First-principles data

HSE06 on r2SCAN geometries gives an O atom (neighbours Ga at 1.89 Å (which has 4 O), Zn at 1.99 Å (4 O), Ga at 2.10 Å (4 O), In at 2.25 Å (5 O); 2.25 Å from the defect) at an O vacancy (charge +1; the missing O was bonded to 1 In, 1 Ga and 2 Zn; nearest metals Ga at 1.8 Å, Zn at 2.0 Å, In at 2.3 Å, Zn at 2.6 Å and Ga at 3.5 Å) in amorphous InGaZnO4 of low density (5.53 g/cm³) (remark: a learned potential made the glass; this form is never the stable one in HSE06) a s contribution to the local spin moment in the PAW sphere of 0.008 electrons and a l = 1 projected spin population in the atom's PAW augmentation sphere of 0.038 electrons.